Simulation summary

When a Br atom (bonded to H, and to 2 W of the surface) of intact adsorbed HBr on pristine W(110) (coverage 0.88 per nm²) is calculated with PBEsol ΔSCF on r2SCAN+rVV10 geometries (remark: its lab check passed, but had no case like this; at best metastable, as a reacted form is lower), the Br 3d5/2 BE (vs. E$_F$, one-point calibration to experiment) is 70.99 eV.